Calculated properties

r2SCAN predicts that Sr2RhPtSn4 (space group Amm2) has a ratio of absorption cross-section to particle volume for a small sphere suspended in water at wavelengths of 400 to 700 nm of 18 μm²/μm³ and a ratio of absorption cross-section to particle volume for a small sphere suspended in water at wavelengths of 700 to 1350 nm of 9.0 μm²/μm³. r2SCAN gives YCuIn<sub>2</sub> (space group I4/mmm) a ratio of absorption cross-section to particle volume for a small sphere suspended in water at wavelengths of 400 to 700 nm of 15 μm²/μm³ and a ratio of absorption cross-section to particle volume for a small sphere suspended in water at wavelengths of 700 to 1350 nm of 3.9 μm²/μm³. r2SCAN gives PdCu3Au3 (space group R-3) a ratio of absorption cross-section to particle volume for a small sphere suspended in water at wavelengths of 400 to 700 nm of 24 μm²/μm³ and a ratio of absorption cross-section to particle volume for a small sphere suspended in water at wavelengths of 700 to 1350 nm of 4.7 μm²/μm³. r2SCAN gives AcOsSi<sub>2</sub> (space group P2<sub>1</sub>/m) a ratio of absorption cross-section to particle volume for a small sphere suspended in water at wavelengths of 400 to 700 nm of 13 μm²/μm³ and a ratio of absorption cross-section to particle volume for a small sphere suspended in water at wavelengths of 700 to 1350 nm of 6.0 μm²/μm³.